Calculated properties

Q: What does harmonic transition-state theory on RPBE//rev-vdW-DF2 give for the decomposition of Al(C₂H₅)₃* to Al(C₂H₅)₂* + C₂H₅* on F-covered Al/Ir-terminated IrAl(110) at 9.8 F/nm² (cell cross-section 1.02 nm^2) (remark: the surface itself rearranges; an adsorbed state may be short-lived; it may split as it lands; the layer has a lower arrangement that the search missed; the saddle has no imaginary mode on a rigid slab; the search may have missed a lower arrangement of the layer; may include a further rebuilding of the surface; may be too fast, as any rise to the separated fragments isn't counted)?
A: The base-10 logarithm of the forward reaction rate constant in s⁻¹ at 200 °C is 12.5, the base-10 logarithm of the forward reaction rate constant in s⁻¹ at 300 °C is 12.5 and the base-10 logarithm of the forward reaction rate constant in s⁻¹ at 400 °C is 12.5.

Task: estimate the harmonic transition-state theory on optB88-vdW//rev-vdW-DF2 result for the O-transfer step from adsorbed MoO(CH₂CHCH₂) to the Mo(111) surface, MoO(CH₂CHCH₂)* → Mo(CH₂CHCH₂)* + O* (remark: the same calculation in rev-vdW-DF2 missed its lab check on barriers).
Answer: base-10 logarithm of the forward reaction rate constant in s⁻¹ at 200 °C 6.3, base-10 logarithm of the forward reaction rate constant in s⁻¹ at 300 °C 7.6, base-10 logarithm of the forward reaction rate constant in s⁻¹ at 400 °C 8.5 and 300 °C reverse rate constant per site at unit coverages, log10(k/s⁻¹) 8.0

Task: estimate the harmonic transition-state theory on r2SCAN+rVV10//rev-vdW-DF2 result for C₂H₆(ads) → C₂H₅(ads) + H(ads) on HfSi(210) (Si termination, b < c < a setting) (remark: the same calculation in rev-vdW-DF2 missed its lab check on barriers).
Answer: base-10 logarithm of the forward reaction rate constant in s⁻¹ at 200 °C 1.7, base-10 logarithm of the forward reaction rate constant in s⁻¹ at 300 °C 3.5, base-10 logarithm of the forward reaction rate constant in s⁻¹ at 400 °C 4.8, 300 °C reverse rate constant per site at unit coverages, log10(k/s⁻¹) 9.3 and common logarithm of the reaction probability per molecule striking the surface from the gas at 300 °C -7.4

Task: estimate the harmonic transition-state theory on r2SCAN+rVV10//rev-vdW-DF2 result for the reaction Al(iPr-amd)I* → Al(iPr-amd)* + I* on Al-terminated Ni2Al3(10-11) (iPr-amd: N,N'-diisopropylacetamidinate) (remark: the same calculation in rev-vdW-DF2 missed its lab check on barriers).
Answer: base-10 logarithm of the forward reaction rate constant in s⁻¹ at 200 °C 8.9, base-10 logarithm of the forward reaction rate constant in s⁻¹ at 300 °C 10.1, base-10 logarithm of the forward reaction rate constant in s⁻¹ at 400 °C 11.0 and 300 °C reverse rate constant per site at unit coverages, log10(k/s⁻¹) 10.0

Task: estimate the harmonic transition-state theory on rev-vdW-DF2 result for Ir(acac)(CO)₂* → Ir(CH₃C(O)CC(CH₃)O)(CO)₂* + H* on Ir(211) with a CO precoverage of 7.7 per nm² (1.82 nm² cell, acac: acetylacetonate) (remark: this method missed its lab check on clean surfaces' barriers; an adsorbed state may be short-lived; it may split as it lands; the barrier may be far too high, as the path may not begin at the reactant's lowest pose; may be too fast, as any rise to the separated fragments isn't counted).
Answer: base-10 logarithm of the forward reaction rate constant in s⁻¹ at 200 °C 6.4, base-10 logarithm of the forward reaction rate constant in s⁻¹ at 300 °C 7.6 and base-10 logarithm of the forward reaction rate constant in s⁻¹ at 400 °C 8.4

Q: What does harmonic transition-state theory on rev-vdW-DF2 give for the reaction SiCl3I* → SiCl2I* + Cl* on Ni/Si-terminated NiSi(010) (axes b < a < c) (remark: this method missed its lab check on barriers; only an estimate, as no saddle converged)?
A: The base-10 logarithm of the forward reaction rate constant in s⁻¹ at 200 °C is 10.5, the base-10 logarithm of the forward reaction rate constant in s⁻¹ at 300 °C is 10.8, the base-10 logarithm of the forward reaction rate constant in s⁻¹ at 400 °C is 11.0, the 300 °C reverse rate constant per site at unit coverages, log10(k/s⁻¹) is -1.0 and the common logarithm of the reaction probability per molecule striking the surface from the gas at 300 °C is -0.8.

Q: What does harmonic transition-state theory on RPBE//rev-vdW-DF2 give for decomposition of adsorbed Cu(P(CH₃)₃) to Cu* plus P(CH₃)₃* on the θ-CuAl₂(101) surface terminated by Al and Cu?
A: The base-10 logarithm of the forward reaction rate constant in s⁻¹ at 200 °C is 4.3, the base-10 logarithm of the forward reaction rate constant in s⁻¹ at 300 °C is 5.7, the base-10 logarithm of the forward reaction rate constant in s⁻¹ at 400 °C is 6.7 and the 300 °C reverse rate constant per site at unit coverages, log10(k/s⁻¹) is 8.3.

Q: What does harmonic transition-state theory on rev-vdW-DF2 give for CpRu(CO)2(C2H5)(ads) → CpRu(CO)2(C2H4)(ads) + H(ads) on Ru(0001) at a NH precoverage of 7.5 nm⁻² (cell cross-section 1.59 nm^2) (remark: this method missed its lab check on clean surfaces' barriers; the layer has a lower arrangement that the search missed; may be too fast, as any rise to the separated fragments isn't counted)?
A: The base-10 logarithm of the forward reaction rate constant in s⁻¹ at 200 °C is 1.3, the base-10 logarithm of the forward reaction rate constant in s⁻¹ at 300 °C is 3.1 and the base-10 logarithm of the forward reaction rate constant in s⁻¹ at 400 °C is 4.5.

Task: estimate the harmonic transition-state theory on r2SCAN+rVV10//rev-vdW-DF2 result for RhCl(CO)₂* + H* → Rh(CO)₂* + HCl* on Rh(100) (remark: the same calculation in rev-vdW-DF2 missed its lab check on barriers; close to its periodic image, so may depend on the cell's size; the path's real top is probably higher; only an estimate, as no saddle converged; a reactant or product has no intact minimum).
Answer: base-10 logarithm of the per-site forward rate constant in s⁻¹ at 200 °C and unit coverages -4.0, base-10 logarithm of the per-site forward rate constant in s⁻¹ at 300 °C and unit coverages -0.8 and base-10 logarithm of the per-site forward rate constant in s⁻¹ at 400 °C and unit coverages 1.5

Task: estimate the harmonic transition-state theory on optB88-vdW//rev-vdW-DF2 result for the reaction SiIOCH(CH3)2* → SiOCH(CH3)2* + I* on Si-terminated C49-TiSi2(021) (axes a < c < b) (remark: the same calculation in rev-vdW-DF2 missed its lab check on barriers; the surface itself rearranges; no saddle, as the path falls straight to the products).
Answer: base-10 logarithm of the forward reaction rate constant in s⁻¹ at 200 °C 11.9, base-10 logarithm of the forward reaction rate constant in s⁻¹ at 300 °C 12.0, base-10 logarithm of the forward reaction rate constant in s⁻¹ at 400 °C 12.1 and 300 °C reverse rate constant per site at unit coverages, log10(k/s⁻¹) 6.3

Task: estimate the harmonic transition-state theory on RPBE//rev-vdW-DF2 result for the reaction Al(EtCp)Cl* → Al(EtCp)* + Cl* on Al/Ru-terminated RuAl(110) (remark: an adsorbate's ring lies on the surface, and has nearly left its metal).
Answer: base-10 logarithm of the forward reaction rate constant in s⁻¹ at 200 °C 5.1, base-10 logarithm of the forward reaction rate constant in s⁻¹ at 300 °C 6.4 and base-10 logarithm of the forward reaction rate constant in s⁻¹ at 400 °C 7.3

Task: estimate the harmonic transition-state theory on optB88-vdW//rev-vdW-DF2 result for the reaction Ni(CH3CH(CH2)CH3)(tmeda)Cl* + H* → Ni(tmeda)Cl* + CH3CH(CH3)CH3* on Al-terminated NiAl(100) (tmeda: tetramethylethylenediamine) (remark: the same calculation in rev-vdW-DF2 missed its lab check on barriers; a lower path, on which other bonds change too, may exist; the barrier may be far too high, as the path may not begin at the reactant's lowest pose; only an estimate, as no saddle converged).
Answer: base-10 logarithm of the per-site forward rate constant in s⁻¹ at 200 °C and unit coverages -4.3, base-10 logarithm of the per-site forward rate constant in s⁻¹ at 300 °C and unit coverages -1.2, base-10 logarithm of the per-site forward rate constant in s⁻¹ at 400 °C and unit coverages 1.0 and 300 °C reverse rate constant per site at unit coverages, log10(k/s⁻¹) -23.6

Q: What does harmonic transition-state theory on r2SCAN+rVV10//rev-vdW-DF2 give for the dissociation of adsorbed Ti(C₆H₆) into adsorbed Ti and adsorbed C₆H₆ on the mixed Si/Ti-terminated Ti₅Si₃(0001) surface (remark: the same calculation in rev-vdW-DF2 missed its lab check on barriers; run without spin, with rev-vdW-DF2's change with spin added; the program warned about an electronic state)?
A: The base-10 logarithm of the forward reaction rate constant in s⁻¹ at 200 °C is 1.2, the base-10 logarithm of the forward reaction rate constant in s⁻¹ at 300 °C is 3.3, the base-10 logarithm of the forward reaction rate constant in s⁻¹ at 400 °C is 4.7 and the 300 °C reverse rate constant per site at unit coverages, log10(k/s⁻¹) is 7.4.

Q: What does harmonic transition-state theory on optB88-vdW//rev-vdW-DF2 give for Al(C2H5)2(Cp)* ⟶ Al(C2H5)(Cp)* + C₂H₅* on Al/Sc-terminated Al₃Sc (111) (remark: the same calculation in rev-vdW-DF2 missed its lab check on barriers; an adsorbate's ring lies on the surface, and has nearly left its metal)?
A: The base-10 logarithm of the forward reaction rate constant in s⁻¹ at 200 °C is 9.1, the base-10 logarithm of the forward reaction rate constant in s⁻¹ at 300 °C is 9.8 and the base-10 logarithm of the forward reaction rate constant in s⁻¹ at 400 °C is 10.3.

Q: What does harmonic transition-state theory on r2SCAN+rVV10//rev-vdW-DF2 give for the reaction TaCp(NH)* + H* → Ta(NH)* + CpH* on N-terminated ε-TaN(10-11) (remark: the same calculation in rev-vdW-DF2 missed its lab check on barriers; the saddle has no imaginary mode on a rigid slab; the surface itself rearranges; the saddle is only one stage's, and another may be higher; DFT didn't follow the whole path; the saddle is mainly another motion than the bond's breaking)?
A: The base-10 logarithm of the per-site forward rate constant in s⁻¹ at 200 °C and unit coverages is -31.5, the base-10 logarithm of the per-site forward rate constant in s⁻¹ at 300 °C and unit coverages is -23.8, the base-10 logarithm of the per-site forward rate constant in s⁻¹ at 400 °C and unit coverages is -18.4 and the 300 °C reverse rate constant per site at unit coverages, log10(k/s⁻¹) is -9.7.

Task: estimate the harmonic transition-state theory on optB88-vdW//rev-vdW-DF2 result for the reaction Cu(acac)2* → Cu(acac)* + acac* on Al/Cu-terminated η2-CuAl(001) (axes b < c < a) (acac: acetylacetonate) (remark: the same calculation in rev-vdW-DF2 missed its lab check on barriers; it probably has a faster way to split).
Answer: base-10 logarithm of the forward reaction rate constant in s⁻¹ at 200 °C 9.8, base-10 logarithm of the forward reaction rate constant in s⁻¹ at 300 °C 10.3, base-10 logarithm of the forward reaction rate constant in s⁻¹ at 400 °C 10.7, 300 °C reverse rate constant per site at unit coverages, log10(k/s⁻¹) 1.7 and common logarithm of the reaction probability per molecule striking the surface from the gas at 300 °C 0.0

Task: estimate the harmonic transition-state theory on RPBE//rev-vdW-DF2 result for the reaction TiI4* + Al* → TiI3* + AlI* on Al-terminated γ-TiAl(110) precovered with 17.5 Al per nm² (cell cross-section 1.37 nm^2) (remark: an adsorbed state may be short-lived; it may split as it lands; may be too fast, as any rise to the separated fragments isn't counted).
Answer: base-10 logarithm of the per-site forward rate constant in s⁻¹ at 200 °C and unit coverages 9.9, base-10 logarithm of the per-site forward rate constant in s⁻¹ at 300 °C and unit coverages 10.4 and base-10 logarithm of the per-site forward rate constant in s⁻¹ at 400 °C and unit coverages 10.7

Q: What does harmonic transition-state theory on rev-vdW-DF2 give for HfH(NH₂)F* → Hf(NH₂)F* + H* on Hf/N-terminated HfN(100) (remark: this method missed its lab check on barriers)?
A: The base-10 logarithm of the forward reaction rate constant in s⁻¹ at 200 °C is 6.5, the base-10 logarithm of the forward reaction rate constant in s⁻¹ at 300 °C is 7.7, the base-10 logarithm of the forward reaction rate constant in s⁻¹ at 400 °C is 8.5 and the 300 °C reverse rate constant per site at unit coverages, log10(k/s⁻¹) is 9.8.

Q: What does harmonic transition-state theory on optB88-vdW//rev-vdW-DF2 give for the reaction Si3H8* → SiH3SiHSiH3* + H* on Si-terminated tetragonal WSi2(112) precovered with 4.0 N(CH3)2 per nm² (1.24 nm² cell) (remark: the same calculation in rev-vdW-DF2 missed its lab check on clean surfaces' barriers)?
A: The base-10 logarithm of the forward reaction rate constant in s⁻¹ at 200 °C is -1.6, the base-10 logarithm of the forward reaction rate constant in s⁻¹ at 300 °C is 0.6, the base-10 logarithm of the forward reaction rate constant in s⁻¹ at 400 °C is 2.1, the 300 °C reverse rate constant per site at unit coverages, log10(k/s⁻¹) is 0.4 and the log10 γ (reaction probability per gas-phase collision with the surface, no blocking by the layer, 300 °C) is -11.2.

Q: What does harmonic transition-state theory on optB88-vdW//rev-vdW-DF2 give for the reaction NiCl2* → NiCl* + Cl* on Ni-terminated δ-Ni2Si(100) (axes b < a < c) precovered with 9.6 O per nm² (1.05 nm² cell) (remark: the same calculation in rev-vdW-DF2 missed its lab check on clean surfaces' barriers; the surface itself rearranges; an adsorbed state may be short-lived; it may split as it lands; the layer has a lower arrangement that the search missed; the barrier may be too high, as the path starts above the reactants' lowest state; the layer rearranges into a higher form than its reference, and a lower one may exist; may include a further rebuilding of the surface; the saddle is mainly another motion than the bond's breaking)?
A: The base-10 logarithm of the forward reaction rate constant in s⁻¹ at 200 °C is 5.4, the base-10 logarithm of the forward reaction rate constant in s⁻¹ at 300 °C is 6.6 and the base-10 logarithm of the forward reaction rate constant in s⁻¹ at 400 °C is 7.4.

Task: estimate the harmonic transition-state theory on rev-vdW-DF2 result for Al–acac bond cleavage (Al(acac)* → Al* + acac*) on the Co(0001) facet (acac: acetylacetonate) (remark: this method missed its lab check on barriers; DFT didn't follow the whole path).
Answer: base-10 logarithm of the forward reaction rate constant in s⁻¹ at 200 °C -3.8, base-10 logarithm of the forward reaction rate constant in s⁻¹ at 300 °C -1.2, base-10 logarithm of the forward reaction rate constant in s⁻¹ at 400 °C 0.6 and 300 °C reverse rate constant per site at unit coverages, log10(k/s⁻¹) 11.1

Q: What does harmonic transition-state theory on rev-vdW-DF2 give for CH₃N(CH₂)CH₂CH₂N(CH₃)CH₃* → CH₃N(CH₃)CH₂CH₂N(CH₂)CH₂* + H* on Co/Si-terminated CoSi₂(110) (remark: this method missed its lab check on barriers; the barrier may be too low, as DFT didn't follow the whole path)?
A: The base-10 logarithm of the forward reaction rate constant in s⁻¹ at 200 °C is 2.8, the base-10 logarithm of the forward reaction rate constant in s⁻¹ at 300 °C is 4.6, the base-10 logarithm of the forward reaction rate constant in s⁻¹ at 400 °C is 5.8 and the 300 °C reverse rate constant per site at unit coverages, log10(k/s⁻¹) is 5.5.

Q: What does harmonic transition-state theory on r2SCAN+rVV10//rev-vdW-DF2 give for the reaction CH2OH* → CHOH* + H* on Mo/Si-terminated tetragonal MoSi2(110) (remark: the same calculation in rev-vdW-DF2 missed its lab check on barriers)?
A: The base-10 logarithm of the forward reaction rate constant in s⁻¹ at 200 °C is 6.6, the base-10 logarithm of the forward reaction rate constant in s⁻¹ at 300 °C is 7.9, the base-10 logarithm of the forward reaction rate constant in s⁻¹ at 400 °C is 8.8 and the 300 °C reverse rate constant per site at unit coverages, log10(k/s⁻¹) is 7.6.

Q: What does harmonic transition-state theory on optB88-vdW//rev-vdW-DF2 give for the reaction WCl5* + AlH3* → AlH3Cl* + WCl4* on W(110) (remark: the same calculation in rev-vdW-DF2 missed its lab check on barriers; close to its periodic image, so may depend on the cell's size; only an estimate, as no saddle converged)?
A: The base-10 logarithm of the per-site forward rate constant in s⁻¹ at 200 °C and unit coverages is 11.0, the base-10 logarithm of the per-site forward rate constant in s⁻¹ at 300 °C and unit coverages is 11.2, the base-10 logarithm of the per-site forward rate constant in s⁻¹ at 400 °C and unit coverages is 11.3 and the 300 °C reverse rate constant per site at unit coverages, log10(k/s⁻¹) is 4.0.